Computed values

With BEEF-vdW, we obtain for NbTa₄ in No. 2 a density of states within about 0.4 eV of the Fermi level of 1.395 states/eV per atom.

Calculations on GaMnSi in No. 139 (under biaxial strain of +2% in the (001) plane, other dimensions fixed) with DFT-HSE06 yield a computed band gap of 0.0 eV.